Crystal	Case	Method	Remark	Result
amorphous mixed oxide of indium, gallium and zinc in the atomic proportions 2:1:2	O atom (bonded to 1 Ga and 3 Zn; 3.65 Å from the defect) at interstitial H (charge -1; as H on metal; nearest metals Zn at 1.7 Å, Zn at 1.7 Å, In at 3.2 Å, In at 3.2 Å and Zn at 3.5 Å)	r2SCAN meta-GGA	not checked against measurements; a learned potential made the glass; usually not the lowest form at this charge; without the cell's charged background, about 0.2 eV higher per unit of positive charge; with the core hole its sign may differ	initial-state O 1s binding energy relative to the average for oxygen in the defect-free film -0.14 eV; initial-state contribution to the O 1s binding energy shift, referenced to the same atom with no defect present 0.22 eV
AlN(10-10) with each topmost Al capped by one OH and each topmost N by one H	etch step *Al + *NH2 + HF(g) → *Al-F + NH3(g) (HF turning NH2 into NH3; once the site has reacted with 1 HF), supercell cross-section 0.93 nm²	rev-vdW-DF2//r²SCAN+rVV10	not checked against measurements; the surface is metastable, as it has a lower form	reactant adsorption energy (negative if bound) -0.72 eV; energy of the separated products relative to the separated reactants -1.26 eV; rxn energy (sep. reactants → sep. products, best site found) -1.26 eV